- trigonal WMo3S3Se5 (space group P3m1), +2.4% biaxial strain in the (0001) plane, other dimensions held: PET-OMAD-S+D3(BJ) (machine-learned potential) E_strained − E_unstrained 16.95 meV/atom, avg. in-plane stress (+ = tension) 6.045 GPa
- rhombohedral In2Al3As4Sb (space group R3m), -0.8% uniaxial strain along [11-20]: MACE-MPA-0 (machine-learned potential) E_strained − E_unstrained 0.358 meV/atom, axial stress under uniaxial loading (tensile positive) -0.536 GPa
- rhombohedral ordered Sc0.5In0.5N (space group R-3m), +1% biaxial strain in the (10-10) plane: GGA-PBEsol E_strained − E_unstrained 2.907 meV/atom, avg. in-plane stress (+ = tension) 3.818 GPa
- TiVO4, freestanding sheet, +1.5% uniaxial strain in its plane, at right angles to a shortest lattice vector: CHGNet 0.3.0 (machine-learned potential) E_strained − E_unstrained 1.402 meV/atom, σ2D (uniaxial, tensile positive) 1.133 N/m
- monoclinic SnZnSi2O6 (space group C2/c), +2.25% biaxial strain in the (100) plane, other dimensions held: r²SCAN E_strained − E_unstrained 6.331 meV/atom, avg. in-plane stress (+ = tension) 3.716 GPa
- monoclinic ordered CdSe0.375Te0.625 (space group Pm), -1.2% uniaxial strain along [010]: GGA-PBE E_strained − E_unstrained 0.609 meV/atom, axial stress under uniaxial loading (tensile positive) -0.489 GPa
- BiSb3SeTe5 (space group Cm), -3% biaxial strain in the (001) plane, other dimensions held: rev-vdW-DF2 (remark: doubtful: it relaxed to a cell whose proportions differ from the given one's by over 8%) E_strained − E_unstrained 18.99 meV/atom, avg. in-plane stress (+ = tension) -3.324 GPa
- FeGa2Te4 (space group P-42m), +2% biaxial strain in the (001) plane: SevenNet-0 (machine-learned potential) (remark: not the ground state) E_strained − E_unstrained 2.648 meV/atom, avg. in-plane stress (+ = tension) 0.688 GPa
- hexagonal ordered W0.5Mo0.5S2 (space group P-6m2), +2% biaxial strain in the (0001) plane, other dimensions held: GFN1-xTB (tight binding) (remark: doubtful: it relaxed to a cell whose proportions differ from the given one's by over 8%) E_strained − E_unstrained 9.061 meV/atom, avg. in-plane stress (+ = tension) 4.035 GPa
- monoclinic Be2MgZn2O5 (space group Cm), -1.5% biaxial strain in the (001) plane: GGA-PBEsol E_strained − E_unstrained 2.649 meV/atom, avg. in-plane stress (+ = tension) -2.953 GPa
- 39R-SiC (space group R3m), +1.5% uniaxial strain along [0001]: Tersoff (force field) E_strained − E_unstrained 3.786 meV/atom, axial stress under uniaxial loading (tensile positive) 7.762 GPa
- Sc2TiSiO7 (space group Cm), +1% uniaxial strain along [100]: GGA-PBEsol E_strained − E_unstrained 0.730 meV/atom, axial stress under uniaxial loading (tensile positive) 2.014 GPa
- CsAg3O2 (space group P-3m1), +1.6% biaxial strain in the (0001) plane: GGA-PBEsol E_strained − E_unstrained 1.650 meV/atom, avg. in-plane stress (+ = tension) 0.721 GPa
- trigonal Mg2AsCl (space group P3m1), -2.4% biaxial strain in the (0001) plane: GGA-PBEsol E_strained − E_unstrained 9.023 meV/atom, avg. in-plane stress (+ = tension) -2.711 GPa
- wurtzite cadmium sulfide (space group P63mc), -1.2% biaxial strain in the (0001) plane: LDA E_strained − E_unstrained 2.327 meV/atom, avg. in-plane stress (+ = tension) -1.262 GPa
- orthorhombic ordered Ta0.5Nb0.5Al3 (space group Cmmm), -0.75% biaxial strain in the (010) plane: MACE-MPA-0 (machine-learned potential) E_strained − E_unstrained 2.151 meV/atom, avg. in-plane stress (+ = tension) -3.058 GPa
- tetragonal BaSrHf2O6 (space group P4/mmm), +1.2% shear strain between [110] and [001]: PET-OMat-S (machine-learned potential) E_strained − E_unstrained 0.552 meV/atom, tangential stress 1.013 GPa
- PtS (space group P42/mmc), +0.75% biaxial strain in the (001) plane: PET-MAD-S 1.6 (machine-learned potential) E_strained − E_unstrained 0.882 meV/atom, avg. in-plane stress (+ = tension) 1.011 GPa
- trigonal Tl4Ga4S3Se5 (space group P3m1), +2% biaxial strain in the (0001) plane: LDA E_strained − E_unstrained 5.145 meV/atom, avg. in-plane stress (+ = tension) 1.582 GPa
- orthorhombic BaPbSn2O6 (space group Amm2), -0.5% biaxial strain in the (001) plane: PET-OMAD-S+D3(BJ) (machine-learned potential) E_strained − E_unstrained 0.638 meV/atom, avg. in-plane stress (+ = tension) -1.534 GPa
- HfNbV2O8 (space group P2/m), +1.5% biaxial strain in the (001) plane: CHGNet 0.3.0 (machine-learned potential) E_strained − E_unstrained 3.100 meV/atom, avg. in-plane stress (+ = tension) 2.888 GPa
- orthorhombic GeSi2O6 (space group C222), +3.6% biaxial strain in the (100) plane: rigid-ion Morse (force field) E_strained − E_unstrained 23.25 meV/atom, avg. in-plane stress (+ = tension) 6.959 GPa
- cubic ordered K0.5Rb0.5Au (space group Fm-3m), -0.8% biaxial strain in the (001) plane: PBEsol+D3 E_strained − E_unstrained 0.324 meV/atom, avg. in-plane stress (+ = tension) -0.203 GPa
- orthorhombic Ti5Mo2C3N4 (space group Imm2), -1.5% biaxial strain in the (100) plane: GGA-PBEsol E_strained − E_unstrained 9.046 meV/atom, avg. in-plane stress (+ = tension) -10.19 GPa